{"formula": "SrNa2SiSe4", "sg": "I-42m, No. 121", "xc": "DFT-PBEsol", "cell volume per atom [Å³/atom]": 26.4}
{"formula": "TiNiAl6", "sg": "C2", "case": "-1.6% uniaxial strain along [100]", "xc": "DFT-r2SCAN", "cell volume per atom [Å³/atom]": 14.6}
{"formula": "GaCu2AuS4", "sg": "I-42m, No. 121", "case": "-1% biaxial strain in the (001) plane", "xc": "DFT-r2SCAN", "cell volume per atom [Å³/atom]": 19.0}
{"formula": "Nb2O5", "sg": "P-1", "xc": "LMBJ", "remark": "doubtful", "directionally averaged hole effective mass (harmonic mean) [m_0]": 1.329}